Formula  System  Method  Remark  Result
bare θ-TaN(0001), ending in Ta  surface Ta atom (bonded to 3 N, and to 2 O of the adsorbate; level with the adsorbate-free surface's top heavy atom; one of 3 alike) beside reacted RuO4 (split into Ru (on Ta) and 4 × O (on Ta)), adsorbate coverage of 1.12 per nm²  RPBE ΔSCF on r²SCAN+rVV10 geometries  its lab check passed, but had no case like this; the surface is metastable, as it has a lower form; its calibration, in a metal, may not carry over; other products may be lower  Ta 4f7/2 core-level binding energy relative to EF (calibrated against one experimental peak) 23.19 eV
uncovered (110) face of tantalum  surface Ta atom (bonded to 10 Ta, and to Si of the adsorbate; level with the adsorbate-free surface's top heavy atom) beside reacted SiF4 (split into F3Si (on Ta) and F (on Ta)), adsorbate coverage of 0.81 per nm²  r²SCAN ΔSCF on r²SCAN+rVV10 geometries  its lab check passed, but had no case like this; other products may be lower  Ta 4f7/2 core-level binding energy relative to EF (calibrated against one experimental peak) 21.65 eV; Ta 4f7/2 core-level shift with respect to the substrate line 0.08 eV; Ta 4f7/2 initial-state shift vs. the substrate line 0.09 eV; screening component of the substrate-referenced tantalum 4f7/2 binding-energy shift -0.01 eV